1. AgCuGe₄P₆ (space group Cm): AM05 (remark: doubtful: it includes the strain energy of another functional's geometry) enthalpy of formation -0.04 eV atom⁻¹
2. Ag₂AlF₆K (space group Fm3̄m): PBEsol+D3(BJ) (remark: doubtful: it includes the strain energy of another functional's geometry) enthalpy of formation -2.15 eV atom⁻¹
3. AsCu₂Ge₄Sb₅ (space group Cm): PET-OMat-S (machine-learned potential) enthalpy of formation 0.07 eV atom⁻¹
4. GaRhSr (space group P4/nmm): optB86b-vdW enthalpy of formation -0.64 eV atom⁻¹
5. InLiPtZr (space group F4̄3m): DFT-PBEsol enthalpy of formation -0.80 eV atom⁻¹
6. Nb₂SbTi (space group P4₂/mmc): r2SCAN+D3(BJ)-ATM+SOC enthalpy of formation -0.39 eV atom⁻¹
7. AsCoS (space group Pmn2₁): PET-OMat-S (machine-learned potential) enthalpy of formation -0.44 eV atom⁻¹
8. AgGeSb (space group P213): optB88-vdW (remark: doubtful: it includes the strain energy of another functional's geometry) enthalpy of formation 0.30 eV atom⁻¹